Simulation summary

* hydroxylated (101) face of α-cristobalite (SiO2) bearing 4.9 Q³ silanols per nm², etch step (*O)3Ge(OH) + HF(g) → (*O)3GeF + H2O(g) (HF replacing OH; Ge in place of the reacting Si atom), 1.63 nm² surface cell: HSE06-D3(BJ)//r2SCAN+rVV10 with a CCSD(T) cluster correction (remark: not checked against measurements) adsorption energy ΔE_ads of the unreacted species (more negative = more strongly bound) -0.57 eV, E_rxn (non-interacting products minus non-interacting reactants) -0.09 eV, adsorbed product complex energy with respect to the isolated reactants -0.76 eV, desorption energy of the gas-phase product 0.66 eV
* interstitial N at the asymmetric 70° grain boundary (10 -6 -4 1)/(8 -6 -2 -9) in hcp Ru, site ranked 16 of 130 from the most stable by a learned potential, 0.99 solute atoms per nm²: r2SCAN + Landauer transport (remark: this method missed its lab check on pure metals' clean boundaries) additional specific resistance due to the solute -0.013 fΩ m², resistance–area product (RA) 0.747 fΩ m², average probability that an electron coming from the (10 -6 -4 1) grain is reflected 51.1 %, average probability that an electron coming from the (8 -6 -2 -9) grain is reflected 57.0 %, Landauer conductance per unit cross-sectional area 0.7245 ×10¹⁵ S/m²